When the etch step (*O)SiF3 + HF(g) + NH3(g) → *OH + NH3(g) + SiF4(g) (HF breaking the last Si-O back bond, with NH3 as the proton's relay) on α-cristobalite SiO2(101) slab terminated by 4.9 single Si–OH groups per nm² of surface (1.63 nm² supercell) is calculated with HSE06-D3(BJ)//r²SCAN+rVV10 (remark: r2SCAN+rVV10 missed its lab check on barriers; a barrierless path may exist; a higher saddle may lie on the way; a lower path may exist; a proton is already shared or passed in the adsorbed state; the saddle covers only a later part of the step), the activation energy Ea with respect to the adsorbed reactant state is 0.75 eV and the overall energy barrier (largest increase from any state to a subsequent one, including desorption) is 1.87 eV.